Relaxed structures from a DFT study of interstitial Zn near the interface of amorphous Al2O3 on amorphous InGa3Zn2O8

They can include metastable forms and reference structures, such as a clean host or a free molecule. Learned potentials proposed many of the starting structures, and made any amorphous part.

A periodic cell (Al52Ga30In10O158Zn21, charge +2), relaxed in r2SCAN:
271
Lattice="11 0 0 0 11 0 0 0 25.3497" pbc="T T T"
O 7.909 9.387 0.181
Ga 8.427 3.954 0.264
O 0.276 9.93 0.276
In 2.457 4.04 0.436
Zn 3.325 0.983 0.676
Zn 7.889 0.422 0.774
Zn 5.178 10.04 0.845
Ga 9.596 9.05 0.904
Ga 5.454 4.903 1
O 3.758 5.606 0.98
Ga 3.468 7.471 0.997
O 5.537 8.04 1.06
O 5.752 3.036 1.249
O 9.002 5.446 1.22
O 1.55 7.782 1.159
In 0.012 6.234 1.269
O 8.991 2.748 1.554
O 0.381 0.995 1.75
O 2.947 2.493 1.749
Zn 10.954 2.886 1.704
O 3.396 10.264 1.707
Zn 1.472 9.744 1.871
O 6.313 0.209 2.053
O 9.027 10.546 2.159
O 0.847 4.489 2.285
O 9.882 7.799 2.327
Ga 6.002 1.928 2.669
O 5.935 5.569 2.669
O 3.777 7.887 2.833
Zn 8.328 6.343 2.852
Ga 10.341 0.376 3.188
Ga 5.578 7.404 3.162
Zn 8.739 3.511 3.304
O 7.318 7.915 3.285
Ga 2.822 2.056 3.523
Ga 3.77 9.839 3.533
In 7.365 9.939 3.512
O 0.429 9.825 3.581
O 0.993 6.728 3.835
O 7.323 2.249 3.869
O 4.666 2.474 3.889
Zn 4.868 4.615 3.975
Ga 10.746 8.071 3.959
O 2.762 0.339 4.064
Ga 1.288 4.829 4.074
O 10.009 1.873 4.265
O 8.693 5.096 4.302
O 5.429 9.78 4.315
Zn 2.82 7.137 4.461
O 1.715 2.956 4.603
O 3.131 5.178 4.659
O 8.729 10.648 4.937
O 5.093 7.218 5.058
O 2.969 8.959 5.119
Zn 1.581 10.354 5.186
Ga 8.319 1.462 5.265
Ga 5.476 2.391 5.624
O 5.94 4.197 5.596
O 10.042 7.97 5.615
O 0.526 4.726 5.81
Zn 10.705 2.934 5.875
Ga 4.727 8.864 5.978
O 6.665 1.103 6.151
In 7.825 4.95 6.249
Zn 4.812 5.915 6.397
O 8.776 2.817 6.516
In 2.428 3.887 6.56
Zn 10.76 6.332 6.625
O 4.013 2.431 6.739
In 9.1 9.499 6.711
O 0.51 10.297 6.713
O 4.583 10.467 6.969
O 7.035 9.103 7.102
O 0.948 2.476 7.445
O 1.397 7.058 7.403
O 9.218 5.702 7.502
Ga 6.355 10.779 7.517
O 6.324 6.005 7.603
O 3.667 5.11 7.724
Zn 1.459 0.592 7.787
O 4.254 8.044 7.765
Ga 0.868 8.727 7.766
O 8.723 0.162 8.119
O 10.125 8.774 8.449
Ga 4.418 1.923 8.459
In 8.034 2.219 8.515
Ga 3.866 9.796 8.623
O 6.113 1.225 8.724
Zn 2.9 6.716 8.712
In 6.198 7.802 8.766
O 3.135 0.72 8.871
Ga 5.439 4.83 8.921
O 2.043 9.511 8.887
O 7.127 4.019 9.043
Ga 0.366 2.748 9.223
Zn 8.778 5.139 9.284
O 9.647 3.223 9.546
O 5.57 9.769 9.505
O 4.482 3.311 9.65
O 0.236 0.857 9.668
O 1.615 3.967 9.811
Ga 9.561 10.94 9.813
O 4.869 6.307 9.941
Ga 9.522 7.896 9.938
O 7.797 7.296 9.961
Zn 1.915 0.03 10.356
O 10.075 6.223 10.398
Zn 6.293 0.28 10.581
O 8.205 1.033 10.575
O 2.114 6.932 10.6
Ga 3.074 3.348 10.823
O 9.803 9.476 10.98
In 0.766 5.399 11.203
O 3.039 9.799 11.287
O 2.433 1.741 11.478
In 9.163 2.609 11.692
Zn 7.86 6.31 11.744
Ga 4.45 6.362 11.752
Ga 2.213 8.299 11.873
O 3.535 4.677 12.033
O 5.307 1.044 12.056
O 0.013 3.532 12.059
O 8.198 4.459 12.137
O 6.091 6.908 12.396
Zn 3.675 0.167 12.514
O 10.285 1.046 12.801
Ga 1.06 1.547 12.763
Ga 9.87 9.116 12.844
O 3.503 7.471 12.955
O 8.518 7.844 12.956
O 0.648 8.34 12.978
O 0.688 5.651 13.302
Ga 6.186 1.874 13.404
O 1.964 0.046 13.465
Ga 6.755 8.244 13.526
O 8.033 2.114 13.624
O 5.988 3.683 13.677
Al 0.164 4.067 13.835
Zn 4.103 4.13 13.761
Al 7.832 4.093 13.83
O 6.574 10.038 13.762
O 1.373 2.78 14.035
Al 0.735 7.08 14.271
O 9.726 10.024 14.439
Ga 9.455 0.94 14.574
O 9.548 4.031 14.588
O 7.512 5.606 14.796
Al 3.764 7.505 14.783
O 4.214 5.708 15.003
O 5.526 1.363 15.112
O 5.781 7.616 15.08
O 3.4 9.306 15.075
Al 2.028 10.472 15.103
O 2.12 6.834 15.279
O 10.363 7.287 15.326
Al 6.492 10.847 15.298
O 3.315 3.435 15.509
Al 5.887 5.787 15.613
Al 8.806 6.494 15.712
Al 1.521 2.51 15.805
O 8.083 0.375 15.904
O 10.572 1.902 15.889
O 0.849 4.298 15.876
Al 2.554 5.146 15.851
Al 9.98 8.996 15.942
O 2.336 0.94 16.031
O 0.723 9.649 16.024
O 8.293 8.211 16.079
Al 4.827 2.706 16.153
Al 9.877 3.58 16.37
O 5.856 4.13 16.479
O 5.776 9.819 16.517
Al 6.614 8.213 16.713
Al 4.107 9.365 16.71
O 9.059 5.199 16.942
O 8.169 2.891 16.951
O 4.136 7.661 17.039
O 6.734 6.371 17.18
Al 7.377 4.436 17.356
Al 8.056 1.229 17.454
O 2.665 5.306 17.603
O 4.39 1.966 17.658
Al 1.225 9.621 17.748
O 2.986 10.199 17.67
O 1.639 2.567 17.759
Al 2.77 1.032 17.889
O 10.272 9.115 18.087
O 10.42 3.48 18.194
Al 2.964 6.973 18.152
O 1.5 7.962 18.246
O 6.624 0.665 18.335
Al 1.306 4.332 18.345
O 6.927 8.554 18.441
O 9.437 0.811 18.486
Al 0.01 1.802 18.504
O 0.988 0.207 18.565
O 0.242 5.728 18.651
Al 9.562 5.063 18.931
Al 7.345 6.854 18.904
Al 10.848 7.448 18.943
O 7.588 4.779 19.095
O 9.09 6.873 19.067
Al 5.206 1.602 19.208
Al 6.465 10.095 19.313
Al 9.516 10.227 19.323
O 3.474 0.966 19.664
O 4.856 9.353 19.716
O 3.578 6.775 19.787
O 2.038 4.218 20.08
O 6.093 6.476 20.125
O 0.563 1.897 20.226
O 5.992 2.962 20.197
O 8.012 10.025 20.224
Al 1.059 0.141 20.442
Al 6.282 4.742 20.547
O 5.79 0.49 20.613
O 2.208 9.739 20.611
Al 3.865 10.507 20.639
O 9.838 4.725 20.67
O 0.254 7.53 20.678
Al 5.004 7.826 20.66
O 10.507 10.318 20.749
Al 3.04 5.495 20.856
Al 1.389 3.022 21.235
Al 6.674 1.818 21.457
Al 0.109 5.845 21.483
Al 1.809 8.137 21.529
O 4.484 4.7 21.586
O 6.29 8.526 21.811
O 1.851 6.238 21.916
O 3.685 8.09 21.922
Al 7.672 9.547 21.897
O 8.31 2.417 21.974
O 7.24 4.92 22.122
O 1.052 0.408 22.248
Al 8.961 4.262 22.16
O 2.761 2.449 22.287
O 0.464 3.949 22.379
O 3.964 10.918 22.462
Al 10.694 10.172 22.558
Al 4.212 3.355 22.707
O 9.179 9.053 22.72
O 7.229 0.151 22.773
O 9.884 6.017 22.77
O 5.63 2.251 22.888
Al 2.522 0.803 23.008
O 0.897 8.839 23.024
Al 5.477 0.052 23.408
Al 8.527 1.397 23.433
Al 4.362 8.151 23.502
Al 6.708 5.811 23.564
Al 9.403 7.479 23.552
O 10.008 0.51 23.884
O 9.305 3.772 23.963
O 5.353 6.798 24.002
Al 0.079 4.001 24.054
O 7.804 7.062 24.175
O 5.51 9.414 24.192
O 4.156 3.513 24.482
O 2.086 0.564 24.663
O 3.019 8.242 24.653
O 7.538 1.863 24.846
Al 5.766 2.517 24.817
Al 1.155 8.456 24.769
O 6.691 4.56 24.913
O 5.038 0.841 24.976
O 0.949 5.235 24.961
O 10.406 7.71 24.991
Al 6.656 8.189 24.976
O 0.562 2.643 25.093
Al 0.383 0.784 25.21

A periodic cell (Al52Ga30In10O158Zn21, charge +2), relaxed in r2SCAN:
271
Lattice="11 0 0 0 11 0 0 0 25.3497" pbc="T T T"
Ga 8.38 3.876 0.203
O 0.286 9.901 0.282
In 2.497 3.96 0.392
O 7.86 9.212 0.367
Zn 3.444 0.99 0.579
Zn 5.36 10.28 0.729
Ga 5.56 5.142 1
O 5.863 7.073 0.967
Ga 9.588 9.043 0.953
Zn 8.125 0.911 1.076
O 3.701 5.475 1.135
Ga 3.24 7.269 1.089
O 5.714 3.041 1.182
O 8.948 5.35 1.232
In 10.938 6.164 1.259
O 1.44 7.771 1.26
O 9.019 2.688 1.551
O 3.534 10.246 1.625
O 2.926 2.414 1.728
Zn 0.017 2.835 1.73
O 0.409 0.94 1.767
Zn 1.535 9.893 1.861
O 6.401 0.292 2.033
O 9.069 10.57 2.164
O 0.755 4.478 2.352
O 9.868 7.751 2.365
Ga 5.965 2.011 2.643
O 3.938 7.88 2.717
O 5.978 5.344 2.843
Zn 8.349 6.334 2.863
Ga 5.646 7.188 3.14
Ga 10.378 0.335 3.257
Zn 8.743 3.532 3.288
O 7.305 7.895 3.293
Ga 2.795 2.009 3.501
Ga 3.865 9.826 3.455
In 7.379 9.922 3.452
O 0.454 9.791 3.583
O 7.337 2.255 3.826
O 2.728 0.267 3.938
O 4.641 2.4 3.921
O 1.08 6.731 3.894
Zn 4.797 4.482 4.024
Ga 10.802 8.039 3.955
Ga 1.288 4.825 4.1
O 10.021 1.864 4.269
O 8.741 5.096 4.315
O 5.479 9.867 4.319
Zn 2.92 7.126 4.447
O 1.729 2.934 4.603
O 3.127 5.158 4.712
O 8.744 10.639 4.903
O 5.101 7.206 5.034
O 3.066 8.952 5.044
Ga 8.306 1.458 5.238
Zn 1.654 10.287 5.173
O 10.079 7.965 5.615
Ga 5.445 2.324 5.662
O 5.924 4.123 5.664
O 0.528 4.708 5.831
Zn 10.703 2.921 5.873
Ga 4.826 8.89 5.943
O 6.682 1.082 6.159
In 7.816 4.923 6.231
Zn 4.822 5.904 6.381
O 8.773 2.803 6.506
In 2.426 3.883 6.578
Zn 10.762 6.318 6.635
In 9.062 9.46 6.667
O 0.581 10.297 6.7
O 3.968 2.387 6.755
O 6.989 9.067 7.039
O 4.602 10.479 6.963
O 0.939 2.48 7.452
O 9.197 5.706 7.483
O 1.37 7.058 7.455
O 6.33 5.991 7.59
Ga 6.384 10.767 7.555
O 3.679 5.107 7.726
O 4.269 8.046 7.735
Zn 1.484 0.618 7.758
Ga 0.863 8.744 7.78
O 8.63 0.123 8.091
Ga 4.401 1.913 8.478
In 8.014 2.227 8.491
O 10.106 8.845 8.453
Ga 3.87 9.786 8.588
O 6.101 1.24 8.731
Zn 2.923 6.739 8.69
In 6.196 7.781 8.753
O 3.124 0.7 8.883
Ga 5.434 4.822 8.909
O 2.063 9.462 8.925
O 7.121 4.02 9.077
Ga 0.352 2.746 9.23
Zn 8.775 5.154 9.271
O 9.627 3.216 9.523
O 5.596 9.774 9.47
O 0.214 0.842 9.64
O 4.472 3.309 9.657
O 1.615 3.97 9.79
Ga 9.544 10.911 9.763
O 4.878 6.309 9.924
O 7.811 7.274 9.942
Ga 9.527 7.903 9.929
Zn 1.889 0.021 10.35
O 10.139 6.241 10.32
Zn 6.283 0.288 10.584
O 8.202 1.016 10.55
O 2.216 6.939 10.644
Ga 3.066 3.359 10.824
O 9.791 9.477 10.979
In 0.808 5.435 11.165
O 3.024 9.837 11.324
O 2.406 1.768 11.493
In 9.119 2.607 11.658
Zn 7.795 6.327 11.74
Ga 4.38 6.405 11.719
Ga 2.21 8.338 11.908
O 5.292 1.079 12.043
O 10.99 3.54 11.971
O 3.496 4.7 12.03
O 8.231 4.499 12.148
O 6.038 6.958 12.361
Zn 3.654 0.218 12.525
O 10.272 1.107 12.822
Ga 1.051 1.598 12.797
Ga 9.842 9.119 12.844
O 8.482 7.861 12.943
O 3.484 7.496 12.987
O 0.63 8.35 12.98
O 0.634 5.664 13.278
Ga 6.166 1.92 13.39
O 1.943 0.105 13.487
Ga 6.718 8.278 13.508
O 8.015 2.159 13.611
O 5.979 3.732 13.647
Al 0.052 4.079 13.687
O 6.57 10.078 13.741
Al 7.82 4.126 13.831
Zn 4.1 4.189 13.76
O 1.276 2.875 14.077
Al 0.717 7.081 14.267
O 9.721 10.044 14.431
Ga 9.447 0.966 14.581
O 9.548 4.065 14.61
O 7.506 5.638 14.797
Al 3.747 7.532 14.81
O 4.213 5.741 15.02
O 5.515 1.403 15.095
O 5.778 7.652 15.07
O 3.371 9.34 15.068
Al 2.005 10.509 15.118
O 2.099 6.827 15.275
O 10.348 7.305 15.321
Al 6.487 10.888 15.277
O 3.304 3.461 15.495
Al 5.885 5.829 15.62
Al 8.791 6.522 15.728
Al 1.478 2.541 15.844
O 8.076 0.415 15.893
O 10.547 1.926 15.907
Al 2.575 5.166 15.888
Al 9.976 9.018 15.937
O 2.321 0.979 16.035
O 0.707 9.68 16.038
O 0.886 4.311 16.141
O 8.291 8.243 16.09
Al 4.814 2.737 16.152
Al 9.861 3.599 16.403
O 5.848 4.163 16.469
O 5.767 9.858 16.486
Al 6.606 8.257 16.711
Al 4.1 9.418 16.691
O 8.143 2.917 16.984
O 9.029 5.221 16.956
O 4.123 7.711 17.008
O 6.705 6.421 17.189
Al 7.348 4.468 17.376
Al 8.054 1.245 17.463
O 2.728 5.352 17.634
O 4.395 1.992 17.658
O 2.98 10.233 17.671
O 1.625 2.546 17.807
Al 1.218 9.645 17.765
Al 2.775 1.062 17.904
O 10.279 9.128 18.105
O 10.381 3.487 18.222
Al 1.262 4.373 18.211
Al 2.985 7.024 18.158
O 6.619 0.663 18.32
O 1.512 7.989 18.255
O 6.906 8.604 18.435
O 9.425 0.816 18.506
Al 0.002 1.821 18.55
O 0.969 0.209 18.603
O 0.216 5.769 18.584
Al 9.56 5.108 18.931
Al 7.335 6.915 18.936
Al 10.851 7.471 18.947
O 7.52 4.891 19.102
O 9.084 6.914 19.085
Al 5.234 1.63 19.21
Al 6.472 10.139 19.346
Al 9.526 10.232 19.341
O 3.508 0.973 19.661
O 3.614 6.84 19.796
O 4.87 9.385 19.762
O 1.976 4.264 20.026
O 6.031 3.01 20.13
O 8.024 9.967 20.236
O 0.542 1.892 20.268
O 6.171 6.646 20.299
Al 1.038 0.143 20.473
Al 6.253 4.802 20.546
O 5.876 0.555 20.628
O 2.185 9.728 20.596
Al 3.82 10.511 20.633
O 9.863 4.729 20.655
O 0.266 7.524 20.681
Al 4.939 7.891 20.738
Al 3.024 5.504 20.781
O 10.487 10.33 20.794
Al 1.408 3.05 21.198
O 4.471 4.689 21.44
Al 6.679 1.93 21.456
Al 0.138 5.831 21.485
Al 1.799 8.139 21.555
O 1.882 6.241 21.9
Al 7.751 9.633 21.937
O 8.367 2.382 21.964
O 3.654 8.138 22
Al 8.991 4.219 22.132
O 7.289 4.872 22.055
O 6.124 8.998 22.054
O 2.792 2.44 22.208
O 1.099 0.378 22.274
O 0.506 3.959 22.38
O 3.989 10.882 22.428
Al 4.212 3.404 22.649
Al 10.726 10.17 22.6
O 5.731 2.517 22.843
O 9.923 6.011 22.771
O 9.204 9.039 22.75
O 7.293 0.137 22.878
Al 2.59 0.814 22.999
O 0.901 8.815 23.064
Al 5.56 10.523 23.228
Al 8.535 1.377 23.448
Al 6.676 5.693 23.488
Al 9.375 7.444 23.541
Al 4.262 7.873 23.605
O 5.151 6.422 23.65
O 10.036 0.5 23.9
O 9.339 3.781 23.942
O 7.716 7.028 24.013
Al 0.099 3.993 24.053
O 4.068 3.414 24.427
O 5.422 9.106 24.473
O 2.12 0.56 24.654
O 5.127 0.744 24.746
Al 5.761 2.503 24.724
O 2.923 7.992 24.725
Al 1.093 8.394 24.812
O 7.595 1.964 24.855
O 6.688 4.528 24.877
O 0.964 5.207 24.995
O 10.348 7.672 25.013
O 0.563 2.624 25.104
Al 6.759 8.005 25.138
Al 0.416 0.764 25.194

A periodic cell (Al52Ga30In10O158Zn21), relaxed in r2SCAN:
271
Lattice="11 0 0 0 11 0 0 0 25.3497" pbc="T T T"
Ga 8.375 3.937 0.182
O 7.865 9.226 0.323
O 0.314 9.898 0.268
In 2.489 3.977 0.403
Zn 3.381 0.949 0.659
O 5.659 7.157 0.771
Zn 5.388 10.267 0.779
Ga 9.592 9.064 0.932
Ga 5.543 5.196 0.987
Ga 3.416 7.323 1.014
Zn 8.142 0.968 1.094
O 3.691 5.483 1.131
O 5.737 3.125 1.199
O 8.954 5.419 1.163
O 1.537 7.76 1.198
In 10.985 6.195 1.264
O 9.004 2.747 1.52
O 3.557 10.201 1.62
O 2.933 2.433 1.735
Zn 0.006 2.844 1.723
O 0.398 0.958 1.751
Zn 1.544 9.751 1.869
O 6.42 0.339 2.038
O 9.085 10.586 2.131
O 0.779 4.479 2.321
O 9.889 7.778 2.336
Ga 5.971 2.055 2.645
O 5.985 5.45 2.809
Zn 8.338 6.355 2.807
O 3.947 7.875 2.755
O 7.287 7.944 3.125
Ga 10.392 0.341 3.253
Zn 8.786 3.551 3.302
Ga 5.636 7.246 3.293
Ga 2.802 2.025 3.514
Ga 3.878 9.827 3.476
In 7.393 9.959 3.458
O 0.472 9.786 3.58
O 7.343 2.313 3.824
O 1.048 6.736 3.843
O 2.759 0.278 3.949
O 4.642 2.448 3.914
Zn 4.801 4.523 3.98
Ga 10.772 8.045 3.962
Ga 1.29 4.834 4.084
O 10.023 1.913 4.228
O 8.746 5.155 4.279
O 5.495 9.84 4.337
Zn 2.87 7.148 4.429
O 1.734 2.956 4.607
O 3.131 5.203 4.689
O 8.785 10.675 4.885
O 5.177 7.22 5.12
O 3.079 8.945 5.071
Ga 8.313 1.492 5.226
Zn 1.662 10.292 5.173
O 5.924 4.172 5.63
O 10.066 7.967 5.625
Ga 5.449 2.37 5.659
O 0.524 4.736 5.815
Zn 10.71 2.935 5.861
Ga 4.834 8.899 5.99
O 6.68 1.102 6.13
In 7.839 4.965 6.202
Zn 4.842 5.865 6.402
O 8.767 2.846 6.494
In 2.422 3.91 6.585
Zn 10.767 6.331 6.643
In 9.073 9.488 6.668
O 0.6 10.3 6.717
O 3.971 2.407 6.755
O 6.99 9.076 7.049
O 4.616 10.496 6.995
O 0.932 2.5 7.445
O 9.199 5.732 7.5
O 1.353 7.067 7.505
Ga 6.418 10.798 7.534
O 6.349 5.972 7.625
Zn 1.516 0.654 7.717
O 3.679 5.115 7.75
O 4.279 8.056 7.756
Ga 0.869 8.765 7.814
O 8.607 0.149 8.076
Ga 4.403 1.911 8.473
In 8.013 2.259 8.488
O 10.107 8.91 8.504
Ga 3.89 9.791 8.622
O 6.104 1.242 8.735
Zn 2.941 6.755 8.69
In 6.213 7.786 8.763
O 3.116 0.705 8.892
Ga 5.453 4.82 8.948
O 2.09 9.425 8.974
Ga 0.351 2.738 9.226
O 7.13 4.024 9.189
Zn 8.781 5.164 9.279
O 9.634 3.229 9.534
O 5.588 9.755 9.529
O 0.207 0.841 9.653
O 4.478 3.299 9.671
Ga 9.542 10.888 9.744
O 1.621 3.959 9.801
O 4.887 6.315 9.937
Ga 9.537 7.905 9.95
O 7.822 7.265 9.971
O 10.167 6.248 10.334
Zn 1.867 10.996 10.335
Zn 6.298 0.281 10.583
O 8.208 1.001 10.563
O 2.286 6.927 10.706
Ga 3.07 3.344 10.827
O 9.783 9.472 11.017
In 0.832 5.428 11.164
O 3.009 9.85 11.359
O 2.415 1.759 11.52
In 9.114 2.599 11.643
Zn 7.761 6.303 11.74
Ga 4.322 6.421 11.706
Ga 2.207 8.352 11.945
O 10.994 3.523 11.973
O 3.485 4.69 12.043
O 5.3 1.076 12.056
O 8.238 4.489 12.176
O 6.006 6.936 12.378
Zn 3.642 0.247 12.52
O 10.264 1.11 12.849
Ga 1.043 1.591 12.799
Ga 9.823 9.096 12.859
O 3.475 7.503 13.031
O 8.468 7.826 12.984
O 0.625 8.342 13.013
O 0.641 5.648 13.29
Ga 6.169 1.905 13.402
O 1.934 0.105 13.513
Ga 6.697 8.254 13.506
O 8.013 2.147 13.643
O 5.979 3.715 13.682
Al 0.048 4.064 13.675
Al 7.826 4.099 13.847
Zn 4.104 4.182 13.757
O 6.561 10.052 13.76
O 1.268 2.866 14.091
Al 0.722 7.063 14.279
O 9.714 10.028 14.446
Ga 9.445 0.953 14.588
O 9.559 4.052 14.619
O 7.504 5.609 14.814
Al 3.744 7.519 14.839
O 4.209 5.723 15.039
O 5.514 1.382 15.113
O 5.778 7.629 15.09
O 3.367 9.327 15.1
Al 2.003 10.497 15.132
O 2.095 6.807 15.301
O 10.354 7.289 15.334
Al 6.482 10.866 15.29
O 3.301 3.443 15.504
Al 5.883 5.804 15.627
Al 8.794 6.504 15.722
O 8.073 0.387 15.905
O 10.553 1.907 15.928
Al 1.477 2.524 15.851
Al 2.575 5.144 15.897
Al 9.974 9.002 15.943
O 2.319 0.964 16.053
O 8.295 8.221 16.102
O 0.701 9.669 16.052
Al 4.81 2.716 16.159
O 0.886 4.292 16.166
Al 9.875 3.586 16.403
O 5.843 4.14 16.488
O 5.765 9.836 16.504
Al 6.61 8.236 16.717
Al 4.098 9.401 16.72
O 9.037 5.204 16.948
O 8.149 2.893 16.961
O 4.118 7.691 17.02
O 6.713 6.394 17.191
Al 7.363 4.441 17.362
Al 8.049 1.228 17.465
O 2.729 5.331 17.641
O 4.386 1.967 17.663
O 2.968 10.216 17.684
O 1.625 2.533 17.821
Al 1.209 9.63 17.778
Al 2.764 1.043 17.919
O 10.271 9.114 18.117
O 10.374 3.469 18.225
Al 1.258 4.359 18.212
Al 2.975 7.004 18.165
O 1.501 7.97 18.25
O 6.617 0.642 18.323
O 6.92 8.577 18.443
O 9.421 0.806 18.507
Al 10.996 1.808 18.544
O 0.96 0.203 18.602
O 0.205 5.751 18.576
Al 9.553 5.078 18.939
Al 7.336 6.877 18.918
Al 10.842 7.449 18.948
O 7.565 4.821 19.087
O 9.079 6.887 19.094
Al 5.221 1.587 19.207
Al 9.518 10.225 19.349
Al 6.469 10.108 19.353
O 3.504 0.946 19.674
O 4.853 9.368 19.716
O 3.591 6.826 19.799
O 1.961 4.262 20.028
O 6.032 2.966 20.112
O 6.113 6.534 20.177
O 8.021 9.993 20.245
O 0.53 1.888 20.267
Al 1.03 0.142 20.476
Al 6.246 4.751 20.509
O 5.856 0.515 20.629
O 2.168 9.738 20.584
O 9.87 4.703 20.66
O 0.272 7.503 20.674
Al 4.99 7.861 20.711
Al 3.825 10.469 20.652
Al 3.024 5.492 20.787
O 10.488 10.316 20.79
Al 1.39 3.05 21.198
Al 6.669 1.895 21.441
O 4.462 4.633 21.408
Al 0.144 5.819 21.501
Al 1.805 8.139 21.538
O 1.893 6.243 21.909
O 3.65 8.21 21.926
O 6.213 8.684 21.865
Al 7.694 9.554 21.926
O 8.343 2.346 21.965
O 7.271 4.852 22.027
Al 8.975 4.216 22.13
O 2.768 2.436 22.208
O 1.076 0.377 22.275
O 0.511 3.974 22.381
O 3.99 10.912 22.454
Al 4.2 3.381 22.642
Al 10.704 10.156 22.599
O 9.898 6.019 22.749
O 9.185 9.031 22.74
O 5.691 2.429 22.836
O 7.232 0.082 22.875
Al 2.556 0.823 23.003
O 0.901 8.814 23.039
Al 6.65 5.726 23.435
Al 5.499 10.809 23.398
Al 8.504 1.339 23.451
O 5.124 6.455 23.487
Al 4.316 7.96 23.509
Al 9.372 7.444 23.55
O 10.011 0.477 23.893
O 9.329 3.789 23.919
O 7.707 7.025 24.012
Al 0.092 3.985 24.054
O 5.471 9.218 24.35
O 4.076 3.458 24.409
O 2.119 0.568 24.657
O 2.989 8.06 24.659
O 5.099 0.831 24.85
O 7.568 1.967 24.832
Al 5.758 2.594 24.759
O 6.659 4.549 24.825
Al 1.14 8.395 24.785
O 0.956 5.207 24.974
O 10.376 7.683 24.993
O 0.546 2.61 25.081
Al 6.744 8.061 25.075
Al 0.411 0.753 25.212
